Calculated properties

According to r2SCAN with half a core hole, an O atom (of a hydroxyl; neighbours In at 2.07 Å (which has 5 O), In at 2.16 Å (6 O); H at 0.999 Å; 1.0 Å from the defect) at interstitial H (charge +1; as a hydroxyl; nearest metals In at 2.7 Å, In at 2.8 Å, In at 2.9 Å, In at 3.0 Å and In at 3.1 Å) in amorphous In-Ga-Zn oxide (In:Ga:Zn = 4:1:1) (remark: such values missed their lab check; a learned potential made the glass; includes a lasting rearrangement of the glass) has an E_onset(with defect) − E_onset(without defect) for the same atom's O K-edge absorption of 2.38 eV and an O K-edge NEXAFS centroid shift referenced to the same atom without the defect of 1.72 eV.
According to rev-vdW-DF2//r2SCAN+rVV10, the reaction Si(OH)(OtBu)3 → Si(OH)(OtBu)2* + OtBu* (Si(OH)(OtBu)3 = tris(tert-butoxy)(hydroxy)silane) on bare Mo(110) (1.12 nm² cell) (remark: r2SCAN+rVV10 missed its lab check on barriers; crowded by its periodic images) has an E_TS relative to the separated reactants of -1.40 eV.
At the r2SCAN level, an O atom (bonded to 4 In at 2.13 to 2.35 Å) in InGaZnO₄ quenched into the amorphous state at 270 K ps⁻¹ (defect-free, melt-quenched sample 6) (remark: such values missed their lab check; a learned potential made the glass) shows a NQCC C_Q for ¹⁷O of -2.19 MHz and a η_Q of 0.68.
According to r2SCAN, an In atom (bonded to 6 O; to 5 O without the defect; 2.87 Å from the defect) at interstitial H (charge -1; as a hydroxyl; nearest metals Zn at 2.4 Å, In at 2.5 Å, Zn at 2.7 Å, Zn at 2.7 Å and In at 2.9 Å) in amorphous multicomponent oxide with In, Ga and Zn cations in a mole ratio of 2:1:2 (remark: not checked against measurements; a learned potential made the glass; metals trap two of the electrons, and in HSE06 such forms are almost never as stable as charge +1; includes a lasting rearrangement of the glass; without the cell's charged background, about 0.2 eV higher per unit of positive charge; with the core hole its sign may differ) has an In 1s XPS binding energy shift (initial-state approximation) referenced to the mean of all In sites in the defect-free film of 0.04 eV and an initial-state ΔBE(In 1s) vs. the same atom without the defect of 0.19 eV.
At the HISS level, a Si monovacancy in the vicinity of the Si₀.₇₅Ge₀.₂₅(001)/SiO₂ interface with Si₀.₇₅Ge₀.₂₅ biaxially strained to the Si lattice parameter (3.3 Å into the Si0.75Ge0.25 from interface 2, at a site bonded to 1 Ge + 3 Si, Fermi level at the VBM of Si0.75Ge0.25, against Si) (remark: one site in one model; the defect moves or rebonds away from this site; a lower state of another sort isn't counted; not converged with the cell's size; not checked against measurements) shows a formation energy, charge state +2 of 3.69 eV.
At the transition-state theory on rev-vdW-DF2//r2SCAN+rVV10 level, the reaction MoCl5 → MoCl4* + Cl* at a full inhibitor layer of CF3COOH (bound by CF3COOH → C2O2F3* + ½ H2; 5.6 per nm²), less one molecule per cell, on pristine TiN(100) (1.78 nm² periodic slab, gas held at 10 Pa) (remark: not checked against measurements; with estimated vibrations) shows a decadic logarithm of the reverse reaction rate constant, k in s⁻¹, at 400 °C of 12.2 and a log10 of the gross forward rate per site in s⁻¹ at 400 °C, not corrected for the reverse reaction of 2.8.
According to r2SCAN+rVV10, Cl-substituted, initially bare wurtzite ZnO(101̄0) (4.5 O nm⁻² removed, 2 Cl added per O removed) (in-plane supercell area: 1.34 nm2) (remark: a rebuilt layer, which a real surface needn't reach) has an E_VBM − E_vac of the slab of -6.52 eV and an E_LUMO − E_vac of the slab of -5.22 eV.
According to HSE06, B2 CuPd (remark: not checked against measurements) has a ρ₀ × λ, isotropic constant electron mean free path of 12.4 ×10⁻¹⁶ Ω m².
According to r2SCAN-D4//PBE0-D3(BJ), the gas-phase reaction Y(NEt2)3 → YH(NEt2)2 + EtN=CHMe (remark: not checked against measurements) has a 298 K reaction enthalpy of 186.8 kJ/mol.
According to HSE06, an O vacancy in a stack of amorphous Al2O3 between TiN(001) electrodes (3.5 Å from the electrode's outer plane at interface 2, in the amorphous Al2O3, at a site bonded to 3 Al, 8.6×10¹³ per cm²) (remark: one site in one model; not checked against measurements) has an E^f at E_F of the metal electrode, vs. O₂ molecules of 6.08 eV, a scavenging energy to move this site's O into the electrode (negative if favourable), on an inner site of the electrode's N, which is pushed towards the interface or into it of 6.94 eV, a scavenging energy for moving this site's O into an existing N vacancy in the electrode (negative = favourable) of 2.06 eV and a ΔE for O transfer from this site to the nearest interface (negative = exothermic) of 1.83 eV.
At the PBEsol level, the perovskite polymorph of CaHfO₃ ((001)-oriented film under -2% biaxial strain, space group P21/m) (remark: not checked against measurements) shows a strain energy E_strain relative to the zero-stress cell of 54.4 meV per formula unit and an average biaxial stress (+ tensile, − compressive) of -7.1 GPa.
According to r2SCAN+rVV10//rev-vdW-DF2, the CN* adlayer on Sc–Si-terminated ScSi(010) (axis lengths c < a < b) (periodic surface cell of 1.16 square nanometres) (remark: not checked against measurements; the surface itself rearranges; may be far too high, as forms that rebuild the surface were set aside) has an average formation energy ΔE_form per adsorbed species at 8.6 adsorbates/nm², with gaseous CH₄, NH₃ and H₂ as references of 2.39 eV, an average formation energy ΔE_form per adsorbed species at 9.5 adsorbates/nm², with gaseous CH₄, NH₃ and H₂ as references of 2.52 eV and an average formation energy ΔE_form per adsorbed species at 10.3 adsorbates/nm², with gaseous CH₄, NH₃ and H₂ as references of 2.77 eV.